{"compound": "Ti3WC4", "space_group": "#166", "method": "HSE12+SOC", "volume [Å³ per atom]": 10.0}
{"compound": "ZrNb2ReS8", "space_group": "P3m1", "system": "-1.6% biaxial strain in the (0001) plane", "method": "v2-sregTM", "remark": "doubtful", "net moment [μB per atom]": 0.05}
{"compound": "Ca2Mg2SiGe", "space_group": "Pmc21", "method": "DFT-PBEsol", "remark": "without LO-TO splitting", "top optical phonon [cm⁻¹]": 286}
{"compound": "PdCu", "space_group": "#166", "method": "r2SCAN+D3(BJ)-ATM", "resistivity times mean free path, ρλ (in the basal plane) [10⁻¹⁶ Ω m²]": 7.226, "resistivity times mean free path, ρλ (along c) [10⁻¹⁶ Ω m²]": 11.84}
{"compound": "ordered InP0.75As0.25", "space_group": "#156", "system": "+2.4% [0001] uniaxial strain", "method": "DD-RSH-CAM", "theoretical smallest direct gap [eV]": 0.843}
{"compound": "Ca3Cu2Zn2P4", "space_group": "#164", "system": "-4.5% [0001] uniaxial strain", "method": "DFT (r2SCAN)", "remark": "without LO-TO splitting", "top optical phonon [cm⁻¹]": 335}
{"compound": "Zn2PbSiN4", "space_group": "#6", "method": "DFT (r2SCAN)", "volume [Å³ per atom]": 12.7}
{"compound": "W2Al", "space_group": "#139", "method": "DFT-PBEsol", "remark": "doubtful: the average over energy may be far from the value at the Fermi level itself, and can even change the other way", "density of states within about 0.4 eV of the Fermi level [states/eV per atom]": 0.631}
{"compound": "ordered Ge0.625Sn0.375", "space_group": "#160", "method": "rev-vdW-DF2", "remark": "doubtful: it includes the strain energy of another functional's geometry", "energy of formation [eV per atom]": 0.05}
{"compound": "Ag2MgSnCl6", "space_group": "#146", "method": "DFT-PBEsol", "mean electron mass [electron masses]": 0.89}
{"compound": "Y2Co2RhSi", "space_group": "#12", "method": "DFT (r2SCAN)", "lowest optical phonon at the zone centre (negative if imaginary) [cm⁻¹]": 91.55}
{"compound": "LaScRu", "space_group": "P4/nmm", "method": "DFT-PBEsol", "elastic constant C33 [GPa]": 128.0, "elastic constant C44 [GPa]": 31.10, "Drude plasma energy (mean over directions) [eV]": 2.928, "Drude plasma energy (in the basal plane) [eV]": 2.818, "Drude plasma energy (along c) [eV]": 3.137, "resistivity times mean free path, ρλ (mean over directions) [10⁻¹⁶ Ω m²]": 19.42}
{"compound": "Cu3AsTe4", "space_group": "#121", "system": "-1% [100] uniaxial strain", "method": "DFT-PBEsol", "density of states within about 0.2 eV of the Fermi level [states/eV per atom]": 0.384, "energy relative to the unstrained cell [meV/atom]": 0.325, "uniaxial stress, positive in tension [GPa]": -0.395}
{"compound": "ordered In0.5Al0.5N", "space_group": "#156", "system": "+1.5% [0001] uniaxial strain", "method": "DFT-PBEsol", "energy relative to the unstrained cell [meV/atom]": 2.243, "uniaxial stress, positive in tension [GPa]": 3.935}
{"compound": "Y2SSe2", "space_group": "#71", "method": "DFT (LDA)", "mean electron mass [electron masses]": 0.37}
{"compound": "Ta2Se", "space_group": "#129", "method": "HSE06+D3(BJ)", "remark": "without LO-TO splitting", "top optical phonon [cm⁻¹]": 231}